First-principles data

Crystal  Space group  Functional  Remark  Result
Mn₂TaSe₆  C2/m  r2SCAN+rVV10  -  C46 7.8 GPa
PbAs₂O₆  P6₃/mcm  r2SCAN with spin–orbit coupling  -  spin-orbit-induced spin splitting in the valence band 0.00 meV; α (VB spin splitting) 0.00 eV Å; spin splitting ΔCB 0.00 meV; spin-splitting coefficient α for conduction electrons 0.00 eV Å
La₂ZrAg  P4/mmm  r²SCAN  -  width of the hyperbolic frequency range 0.00 eV; average interband ε₂ between 800 and 2500 nm 49
Ca₃InSn₂  P4/mmm  r²SCAN  -  PDOS(EF) of calcium 3d orbitals per eV per atom of Ca 0.22; PDOS(EF) of indium 5s orbitals per eV per atom of In 0.060; PDOS(EF) of indium 5p orbitals per eV per atom of In 0.38; PDOS(EF) of tin 5s orbitals per eV per atom of Sn 0.056; PDOS(EF) of tin 5p orbitals per eV per atom of Sn 0.49
C₁₂H₂₄Al₂F₁₂N₂₄Zn₃  R-3  r2SCAN+rVV10  -  electron effective mass m* 20.00 m_e
Hf₂SiP₃  P-4m2  r²SCAN  -  worst-axis ρ0λ 73.9 ×10⁻¹⁶ Ω m²
Mg₄Ag₃Au₂  C2/m  r²SCAN  -  number of 4d electrons per silver atom in filled states 9.9; occupied Ag 4d band centre relative to EF -5.20 eV; number of 5d electrons per gold atom in filled states 9.8; occupied Au 5d band centre relative to EF -5.01 eV
Cu₆NbWTe₈  P-4m2  r2SCAN+rVV10  -  calculated E_gap 0.00 eV
C₆H₆Br₂O₃  C2/c  r2SCAN+rVV10  -  mean C Bader volume 9.6 Å^3; mean H Bader volume 3.4 Å^3; mean O Bader volume 16.8 Å^3; mean Br Bader volume 35.1 Å^3
FrPd2F5  Imma  r²SCAN  -  electric field gradient (EFG) Vzz at francium nuclei 12.0 ×10²¹ V/m²; asymmetry parameter η of the Fr EFG tensor 0.91
CrFe₁₄Ge  Cmmm  r²SCAN  -  PDOS(EF) of chromium 3d orbitals per eV per atom of Cr 1.13; PDOS(EF) of iron 3d orbitals per eV per atom of Fe 0.50; PDOS(EF) of germanium 4s orbitals per eV per atom of Ge 0.062; PDOS(EF) of germanium 4p orbitals per eV per atom of Ge 0.31
GaSbO₃  Cc  r²SCAN  -  Pugh's ratio B/G 1.08; longitudinal sound velocity 4.20 km s⁻¹; shear sound velocity 2.70 km s⁻¹; average sound velocity 2.97 km s⁻¹; Debye characteristic temperature 360 K; minimum lattice thermal conductivity κ_min 0.89 W/m-K
YSc₂Pt₂In₃  Amm2  r²SCAN  -  average Y Bader charge 1.66 e; average Sc Bader charge 1.60 e; average Pt Bader charge -1.82 e; average In Bader charge -0.41 e
NdTa₇O₁₉  P-6c2  r²SCAN  4f levels left out  calculated E_gap 3.74 eV
V2PtN  P63/mmc  r²SCAN  -  bare plasma frequency ωpl 4.79 eV; √⟨v_F²⟩ 3.99 ×10⁵ m/s; ρ0λ product 8.98 ×10⁻¹⁶ Ω m²; smallest principal plasma frequency 4.11 eV; Drude plasma energy (maximum over directions) 5.10 eV; ρλ along the most favorable axis 7.98 ×10⁻¹⁶ Ω m²
Ni₄FeS₄  I-42m  r²SCAN  -  Im ε_inter at ħω = 0.5 eV 41; Im ε_inter at ħω = 0.75 eV 15; Im ε_inter at ħω = 1 eV 14; Im ε_inter at ħω = 1.25 eV 21; Im ε_inter at ħω = 1.5 eV 26; Im ε_inter at ħω = 2 eV 15